Simulation summary

formula & symmetry & case & theory & remark & surface energy [J/m²] \\
\hline
orthorhombic MgAl$_{2}$SiN$_{4}$(230) slab & No. 31 & - & r²SCAN+rVV10 & - & 2.43 \\
rhombohedral Y$_{2}$S$_{3}$ (yttrium sesquisulfide) & No. 167 & (0001) face & DFT (r2SCAN) & - & 0.45 \\
orthorhombic Ba$_{5}$PbNb$_{2}$S$_{10}$(001) slab & No. 42 & - & DFT (r2SCAN) & - & 0.41 \\
monoclinic Tl$_{4}$SnS$_{4}$(301) slab & No. 10 & - & r²SCAN+rVV10 & - & 0.25 \\
rhombohedral Mn$_{3}$PdF$_{8}$(10-11) slab & No. 148 & - & DFT (r2SCAN) & may be polar & 0.71 \\
SrCr4N4 & I4/m & (121) surface & DFT (r2SCAN) & - & 1.40 \\
tetragonal ClF$_{5}$ (chlorine(V) fluoride) & No. 79 & (101) face & DFT (r2SCAN) & - & 0.03 \\
NaCr2OF5 & Pmc21 & (100) surface & r²SCAN+U & - & 0.87 \\
tetragonal Ti$_{2}$VMn$_{2}$C$_{2}$(110) slab & No. 139 & - & DFT (r2SCAN) & - & 1.96 \\
Co9Si4B2 & I-42m & (321) surface & DFT (r2SCAN) & - & 2.45 \\
β-silver aluminum oxide(011) slab & - & - & DFT (r2SCAN) & - & 1.26 \\
Hf3P4 & I-43d & (310) surface & DFT (r2SCAN) & - & 1.09 \\
Sc6Ir16Si7 & Fm-3m & (110) surface & DFT (r2SCAN) & - & 2.03 \\
monoclinic Na$_{4}$MgWO$_{6}$(010) slab & No. 12 & - & r²SCAN+rVV10 & - & 0.86 \\
tetragonal Hf$_{7}$Ta$_{7}$O$_{12}$H$_{10}$(001) slab & No. 115 & - & r²SCAN+rVV10 & - & 1.83 \\
cubic LiNbRu$_{2}$(311) slab & No. 225 & - & DFT (r2SCAN) & - & 2.25 \\
monoclinic MnAl$_{2}$(010) slab & No. 15 & - & DFT (r2SCAN) & - & 1.42 \\
cubic FrRbKAs(100) slab & No. 216 & - & DFT (r2SCAN) & - & 0.18 \\
cubic NiS (nickel monosulfide) & No. 225 & (311) face & DFT (r2SCAN) & - & 0.92 \\
cubic SnSe$_{2}$ (tin(IV) selenide) & No. 205 & (201) face & r²SCAN+rVV10 & perhaps lowered by a distortion & 0.21 \\
hexagonal TaNiB(10-10) slab & No. 189 & no spin & DFT (r2SCAN) & - & 3.40 \\
monoclinic NaAl(SeO$_{4}$)$_{2}$(112) slab & No. 12 & - & DFT (r2SCAN) & - & 0.38 \\
tetragonal LuTaRu$_{4}$Sn$_{2}$(100) slab & No. 123 & - & DFT (r2SCAN) & - & 2.04 \\
orthorhombic Rb$_{3}$AsSe$_{4}$(001) slab & No. 62 & - & DFT (r2SCAN) & - & 0.20 \\
tetragonal Ti$_{3}$Ir$_{8}$Ga(113) slab & No. 123 & - & DFT (r2SCAN) & - & 2.50 \\
L21 Pd$_{2}$TiSn(211) slab & - & - & DFT (PBEsol) & - & 1.55 \\
CdIn2SnBi4 & I-42m & (112) surface & r²SCAN+rVV10 & - & 0.52 \\
orthorhombic ZnSnSb$_{2}$ (zinc tin antimonide) & No. 51 & (102) face & r²SCAN+rVV10 & - & 0.60 \\
tetragonal Ni$_{2}$Pd$_{3}$(100) slab & No. 129 & - & DFT (r2SCAN) & - & 1.87 \\
cubic Ti$_{2}$Mn$_{3}$CoGa$_{2}$(210) slab & No. 224 & - & DFT (r2SCAN) & - & 1.90 \\
KV3Te3 & P-1 & (011) surface & r²SCAN+rVV10 & - & 0.29 \\
rhombohedral Nb$_{15}$Al$_{3}$Sn$_{2}$(2-1-13) slab & No. 148 & - & DFT (r2SCAN) & - & 2.17 \\